Simulation summary

Formula	Space group	Theory	Result
MgPt$_6$Sb	Fm-3m, cubic	r2SCAN meta-GGA	volume 15.8 Å³/atom
BaLa2TeO7	P21/c	r2SCAN meta-GGA	hole mass (along b) 5.2 m_e; hole mass (at 7° from the normal to the ab plane) 5.3 m_e; hole mass (at 7° from a) 6.9 m_e
CaMg4Ir	Pmma	r2SCAN meta-GGA	electrons per atom (filled shells, Ir 5d) 8.9; band centre from the Fermi level (filled shells, Ir 5d) -2.29 eV
CeRu2Si2	I4/mmm, No. 139	r2SCAN meta-GGA	mean interband ε2 from 800 to 2500 nm 31
Y2MgInC	P4/mmm	r2SCAN meta-GGA	electrons per atom (filled shells, Y 4d) 2.0; electrons per atom (filled shells, In 5s) 1.3; band centre from the Fermi level (filled shells, In 5s) -5.43 eV; electrons per atom (filled shells, In 5p) 2.7; band centre from the Fermi level (filled shells, In 5p) -1.27 eV; electrons per atom (filled shells, C 2p) 3.7
Na3CoO3	P-1	r²SCAN+U	hole mass (along [1−11]) 3.4 m_e
Sc$_3$Ir$_2$Zn$_3$	P-62m, hexagonal	r2SCAN meta-GGA	width of hyperbolic range 0.00 eV; mean interband ε2 from 800 to 2500 nm 48
CuScSnSeS$_2$	Cmcm, orthorhombic	r2SCAN meta-GGA	distance to the next valence band 0.00 eV
Y5Al2Ge	I4/mcm	r2SCAN meta-GGA	mean Bader charge (Y) 1.32 e; mean Bader charge (Al) -2.03 e; mean Bader charge (Ge) -2.38 e
La$_3$Cu$_2$In$_3$	P-62m, hexagonal	r2SCAN meta-GGA	electrons per atom (filled shells, La 5d) 2.3; band centre from the Fermi level (filled shells, La 5d) -2.01 eV; electrons per atom (filled shells, La 4f) 0.2; band centre from the Fermi level (filled shells, La 4f) -1.39 eV; electrons per atom (filled shells, Cu 3d) 9.7; band centre from the Fermi level (filled shells, Cu 3d) -3.31 eV
Ag$_2$Rh$_3$O$_8$	C2/m, monoclinic	r2SCAN meta-GGA	states at the Fermi level per eV per atom of its element (Ag 4d) 0.48; states at the Fermi level per eV per atom of its element (Rh 4d) 0.95; states at the Fermi level per eV per atom of its element (O 2p) 0.40
Mg$_6$CrS$_8$	Fm-3m, cubic	r2SCAN meta-GGA	bulk modulus 71 GPa